Simulation summary

| Compound | Space group | Theory | Remark | Highest phonon wavenumber at q = 0 (without LO–TO splitting) [cm⁻¹] |
|---|---|---|---|---|
| Cs6PbS4 | P63mc | r2SCAN+rVV10 | without LO-TO splitting | 233 |
| BiFO3Te | P21/m | DFT-r2SCAN | has imaginary modes; without LO-TO splitting | 802 |
| BaTiSiO5 | C2/c | DFT-r2SCAN | has imaginary modes; without LO-TO splitting | 931 |
| Heusler Rh2CuSn | Fm-3m | DFT-r2SCAN | without LO-TO splitting | 210 |
| Cl8NSc5 | C2/m | DFT-r2SCAN | has imaginary modes; without LO-TO splitting | 511 |
| Ba2S5Sn2 | C2/m | r2SCAN+rVV10 | has imaginary modes; without LO-TO splitting | 331 |
| Ag6(AsF6)F6 | R-3 | DFT-r2SCAN | without LO-TO splitting | 652 |
| F7RhZn | Imma | DFT-r2SCAN | without LO-TO splitting | 727 |
| GaRhRuTi | F-43m | DFT-r2SCAN | without LO-TO splitting | 246 |
| SrNbF7 | P21/m | DFT-r2SCAN | without LO-TO splitting | 646 |
| B2BaS4 | P21/c | DFT-r2SCAN | without LO-TO splitting | 765 |
| Sc5Ge3 | P63/mcm | DFT-r2SCAN | without LO-TO splitting | 308 |
| calcium hydrogen difluoride | Fddd | DFT-r2SCAN | without LO-TO splitting | 1485 |
| Ca2YAgSe4 | P2/m | r2SCAN+rVV10 | without LO-TO splitting | 252 |
| InO6V2 | C2 | r2SCAN+U | has imaginary modes; without LO-TO splitting | 742 |
| BaSi2Sr3 | Pmc21 | DFT-r2SCAN | without LO-TO splitting | 230 |